Computed values

At the PBE0-D3(BJ) level, the gas-phase reaction GeH3(NEtMe) → GeH3 + NEtMe (remark: not checked against measurements) shows a DH_298 (bond dissociation enthalpy) of 278.5 kJ mol⁻¹ and a ΔS of reaction at T = 298 K and p = 1 bar of 173 J/(mol K).

At the CCSD(T)//PBE0-D3(BJ) level, the gas-phase reaction BCl2(NMe2) → BCl2 + NMe2 (remark: not checked against measurements) shows a DH_298 (bond dissociation enthalpy) of 524.2 kJ mol⁻¹.

At the ωB97M(2)//PBE0-D3(BJ) level, the gas-phase reaction Zn(NH2)(NMe2) → Zn(NMe2) + NH2 (remark: not checked against measurements) shows a DH_298 (bond dissociation enthalpy) of 362.6 kJ mol⁻¹.

At the r2SCAN-D4//PBE0-D3(BJ) level, the gas-phase reaction NbF5(NMe3) → NbF5 + NMe3 (remark: not checked against measurements) shows a DH_298 (bond dissociation enthalpy) of 119.5 kJ mol⁻¹.

According to PBE0-D3(BJ), the gas-phase reaction ZrBr(NMe2)3 → ZrBr(NMe2)2 + NMe2 (remark: not checked against measurements) has a DH_298 (bond dissociation enthalpy) of 363.7 kJ mol⁻¹ and a ΔS of reaction at T = 298 K and p = 1 bar of 199 J/(mol K).

According to ωB97M(2)//PBE0-D3(BJ), the gas-phase reaction TiCl3(OiPr) → TiCl2(OiPr) + Cl has a DH_298 (bond dissociation enthalpy) of 394.5 kJ mol⁻¹.

According to CCSD(T)//PBE0-D3(BJ), the gas-phase reaction MoCpMe(CO)3 → MoCp(CO)3 + Me has a DH_298 (bond dissociation enthalpy) of 198.7 kJ mol⁻¹.

According to r2SCAN-D4//PBE0-D3(BJ), the gas-phase reaction SiF3(hmds) → SiF3 + hmds (hmds: bis(trimethylsilyl)amido) (remark: not checked against measurements) has a DH_298 (bond dissociation enthalpy) of 488.4 kJ mol⁻¹.